Simulation summary

When a Bi-for-Ga substitution in zinc-blende GaAs (No. 216) (overall spin moment 0 μB when the defect charge is +2, 1 μB when it is +1) is calculated with HISS + one-dimensional multiphonon theory with HSE06 coupling (remark: other routes probably dominate; depends on where the coupling is taken; such values missed their lab check badly, and real capture can be far faster), the direct multiphonon-emission cross section for valence-band hole capture at 300 K, q = +1 is 2.8e-21 cm².